- CaZrRh2 in P4/mmm: DFT (r2SCAN) elastic tensor component C11 190 GPa, elastic tensor component C12 69.0 GPa, elastic tensor component C13 83.4 GPa, elastic tensor component C33 130 GPa, elastic tensor component C44 39.4 GPa, elastic tensor component C66 45.7 GPa
- PbInAlCl6 in P312: r2SCAN+rVV10 shifted to the HSE06 gap long-wavelength index of refraction 1.92, electronic dielectric constant 3.69, refractive index n (λ = 589 nm) 1.98, long-wavelength birefringence 0.067, Δn(589 nm) 0.075, V_d 20
- Sr5Zn5Ga2 in C2/m: DFT (r2SCAN) C_abs/V of a small sphere in water (400–700 nm) 33 μm²/μm³, C_abs/V of a small sphere in water (700–1350 nm) 6.1 μm²/μm³
- Zr2TiRu3 in P4/mmm, No. 123: DFT (r2SCAN) unscreened Drude plasma frequency ħω_p 4.59 eV, lowest principal unscreened plasma frequency 4.47 eV, ħω of the lowest plasmon 11.83 eV, absorptance averaged over the solar spectrum in the opaque limit 44 %, fraction of daylight transmitted by a 10-nm-thick film 16 %, energy width ΔE of the hyperbolic window 0.00 eV
- Y3Ag2Zn9 in Immm: DFT (r2SCAN) incompressibility 87 GPa
- NaSi3As3 in Pbam: DFT (r2SCAN) b-axis hole effective mass 0.64 mₑ, effective mass of holes in the c direction 2.3 mₑ, hole mass along the a-axis 4.2 mₑ
- Cs2Ca2NpS6 in C2/m, No. 12, 237Np Mössbauer spectrum: r2SCAN+rVV10 neptunium isomer shift referenced to NpAl2 -35 mm/s
- Cs2NiCl6 in Fm-3m, No. 225: r2SCAN+U+rVV10 volume per atom 28.1 A^3/atom